Calculated properties

Task: estimate the r2SCAN result for Ru2Ir3 [C2/c].
Answer: density of states at the Fermi level 0.92 per eV per atom

Q: What does r2SCAN+rVV10 give for C15H17N3O2S [P-1]?
A: The H–N nearest-neighbor distance is 1.01 Å, the C–H nearest-neighbor distance is 1.08 Å, the O–N nearest-neighbor distance is 1.23 Å, the C–N nearest-neighbor distance is 1.35 Å, the minimum C–C interatomic distance is 1.37 Å and the C–S nearest-neighbor distance is 1.68 Å.

Q: What does r2SCAN+rVV10 give for SnAg3Te3 [R-3]?
A: The cell volume per atom is 27 Å³ per atom.

Q: What does r2SCAN give for Ni2S [C2/c]?
A: The density of states at the Fermi level is 0.60 per eV per atom.